Calculated properties

Compound; Space group; Functional; Enthalpy of mixing ΔH_mix from the Cc end members Cu2GeSe3 and Cu2GeS3 [meV per atom]
Cu4Ge2SeS5; P1; r2SCAN; 8.117